Calculated properties

We ran DD-PBE0 on HSE06 geometries on Sr substituting for Al in wurtzite aluminum nitride (P6_3mc, #186) (charge 0, spin 1/2, about Cs symmetry, nucleus: Al with 4 N at 1.86 to 1.93 Å, 1.93 Å from the atom with the most spin) (remark: the isotropic part lacks core polarization) and found that its isotropic ²⁷Al HFCC is -19.3 MHz and its b(²⁷Al) = (A_∥ − A_iso)/2 is 0.80 MHz.
When Ag substituting for Al in α-aluminum oxide (charge +1, spin 1/2, about C1 symmetry, nucleus: Al with 6 O at 1.82 to 1.99 Å, 2.85 Å from the atom with the most spin) is calculated with r2SCAN on HSE06 geometries (remark: the isotropic part lacks core polarization), the isotropic ²⁷Al HFCC is -7.27 MHz and the b(²⁷Al) = (A_∥ − A_iso)/2 is 0.41 MHz.
We ran DD-PBE0 on HSE06 geometries on a C–Al defect pair (C_O–Al_Zr) in monoclinic zirconium dioxide (charge +2, spin 1/2, on the O site with 3 Zr at a mean 2.09 Å, about C1 symmetry, nucleus: Al with 4 O at 1.81 to 1.94 Å and 1 C at 1.94 Å, part of the defect, 1.94 Å from the atom with the most spin) (remark: the isotropic part lacks core polarization) and found that its isotropic ²⁷Al HFCC is 102 MHz and its b(²⁷Al) = (A_∥ − A_iso)/2 is 8.02 MHz.